Simulation summary

## C54 titanium disilicide in Fddd, (010) slab, 4.1 Å thick layer
GGA-PBEsol results
surface formation energy: 2.18 J/m^2